compound & space group & system & functional & remark & result \\
\hline
initially bare cubic TaN(100), then modified (added Cl: 2.6 per nm²) & - & recoil ejection of Cl from the surface, outermost Cl atom with 1 Cl-Ta bond to the surface, 4.657 eV recoil along the outward surface normal, 0.77 nm² cell, 0 K, single trajectory & r2SCAN molecular dynamics & the fragment may still share charge with the slab where its flight was stopped & m(Cl) within the atomic spheres at t = 10.4 fs 0.00 μB; m(Cl) within the atomic spheres at t = 22.91 fs 0.00 μB; m(Cl) within the atomic spheres at t = 37.71 fs 0.00 μB; m(Cl) within the atomic spheres at t = 51.62 fs 0.12 μB; m(Cl) within the atomic spheres at t = 71.27 fs 0.00 μB \\
bare (0001) face of beta-Si$_3$N$_4$ & - & C atom (in C3H7O; bonded to H, O and 2 C) of reacted AlMe2(OiPr) (split into Al (on N), 2 × CH3 (on Si) and C3H7O (on Si)), coverage = 0.67/nm2 & r2SCAN ΔSCF on r2SCAN+rVV10 geometries & its lab check passed, but had no case like this; the surface is metastable, as it has a lower form; other products may be lower & BE(C 1s) relative to E$_{vac}$ of the surface prior to adsorption (single-line experimental calibration) 292.22 eV \\
ordered GeSe$_{0.25}$S$_{0.75}$ & P$\bar{1}$, no. 2 & Gd substitutional on Ge, ordered-alloy cell, site 2i, S coordination number 3, mean interatomic distance to these S atoms 2.44 Å & r2SCAN+rVV10 with HSE06 band edges + a hydrogenic model with r2SCAN's band mass & this method missed its lab check; 4f levels left out & transition level ε(0/+) measured from the VBM 1.59 eV; transition level ε(0/+) measured down from the CBM 0.03 eV \\
fluorinated (111) facet of bixbyite In$_2$O$_3$ carrying 3.4 F per square nanometre & - & top In atom (originally bonded to 3 O and 3 F) carrying 1 en (en = ethylenediamine), periodic surface cell, 1.78 nm² in area & r2SCAN+rVV10 & - & Bader partial charge on the indium atom 1.97 e; summed ligand Bader charge 0.32 e; Δz of the In atom (positive outward) 0.20 Å; shortest In–surface bond length 2.12 Å; number of bonds anchoring the indium atom to the surface that remain 6 \\
As vacancy plus H close to the interface between Al$_2$O$_3$ and the cation-terminated (001) face of In$_{0.5}$Ga$_{0.5}$As & - & In$_{0.5}$Ga$_{0.5}$As side, 2.0 Å from interface 1, i.e. the upper (001) face of In$_{0.5}$Ga$_{0.5}$As with cation termination meeting Al$_2$O$_3$ & hybrid DFT (HSE06) & one site in one model; includes a wider rearrangement of the stack; not checked against measurements & E$_b$(H) at constant q = 0 (vs. free H atom, E$_b$ > 0 means bound) 2.52 eV; binding energy with respect to free atomic hydrogen for a mid-gap Fermi level in In$_{0.5}$Ga$_{0.5}$As (positive means favourable) 2.07 eV; binding energy relative to an isolated H atom with the Fermi level at the conduction band minimum of In$_{0.5}$Ga$_{0.5}$As (positive = bound) 2.33 eV \\
amorphous In-Zn-O with In:Zn = 1:1 & - & O atom (neighbours Zn at 2.06 Å (which has 4 O), Zn at 2.17 Å (5 O), In at 2.22 Å (6 O), In at 2.29 Å (6 O), In at 2.29 Å (6 O)), pristine structure from quench run 6 & DFT (r2SCAN) & not checked against measurements; a learned potential made the glass & initial-state O 1s core-level binding energy shift relative to the O average in the defect-free film -0.15 eV \\
bond scission of adsorbed CHNH that gives CH* and NH* on the Al-terminated (100) surface of NiAl & - & - & rev-vdW-DF2 & this method missed its lab check & barrier height from the adsorbed reactant to the transition state 1.14 eV \\
CF$_3$CO* dissociation to CCF$_3$* + O* at the (100) surface of iridium & - & - & harmonic transition-state theory on optB88-vdW//rev-vdW-DF2 & the same calculation in rev-vdW-DF2 missed its lab check on barriers & base-10 logarithm of the forward reaction rate constant in s⁻¹ at 200 °C 7.0; base-10 logarithm of the forward reaction rate constant in s⁻¹ at 300 °C 8.1; base-10 logarithm of the forward reaction rate constant in s⁻¹ at 400 °C 8.8; lg(k$_{rev}$/s⁻¹) at 300 °C, site-normalised, unit coverages 5.4 \\
zinc-blende GaP & F-43m & Y migration by the vacancy mechanism, path: the lowest for long-range travel, on Ga's site, paired with a vacancy of Ga, charge -3 & hybrid DFT (HSE06) & not checked against measurements & lowest eigenvalue of the saddle-point elastic dipole tensor relative to the orientation-averaged ground state (positive for lattice expansion) -7.0 eV; middle principal value of the elastic dipole difference between the transition state and the orientational average of the ground state, positive for expansion 2.9 eV; ΔP$_{max}$, largest principal elastic dipole of the transition state after subtracting the orientation-averaged ground-state dipole (positive for dilatation of the crystal) 4.9 eV \\
hydrogen transfer from cyclo[CH$_2$CH$_2$CH$_2$CH$_2$CH]* to the mixed Al–Cu-terminated η2-CuAl(001) surface (axes b < c < a), giving cyclo[CH$_2$CH$_2$CH$_2$CHCH]* + H* & - & - & optB88-vdW//rev-vdW-DF2 & the same calculation in rev-vdW-DF2 missed its lab check & barrier height from the adsorbed reactant to the transition state 1.11 eV \\
O vacancy capturing one H in amorphous In-W-O (In:W = 5:1) & - & two H–In bonds (1.93 Å, 2.02 Å), first O neighbour of H at 2.53 Å, defect in the -1 charge state & DFT (r2SCAN) & a learned potential made the glass; this method's wavenumbers just missed their lab check & maximum harmonic vibrational wavenumber of H 1152 1/cm; Bader charge on H -0.46 e \\
reaction MoH2(NH3)Cp2* → MoH2Cp2* + NH3* on Mo/N-terminated β-Mo2N(001) & - & - & RPBE//rev-vdW-DF2 & an adsorbate's ring lies on the surface, and has nearly left its metal; the barrier may be far too high, as the path may not begin at the reactant's lowest pose & barrier height from the adsorbed reactant to the transition state 0.72 eV \\